Calculated properties

VFe3Al2 (space group P-3m1, trigonal) by r2SCAN meta-GGA (remark: the magnetic order is undecided) -> total magnetic moment per atom 0.00 μB/atom
Zr2TcAl3 (space group P6_3/mmc, hexagonal) by r2SCAN meta-GGA -> total magnetic moment per atom 0.00 μB/atom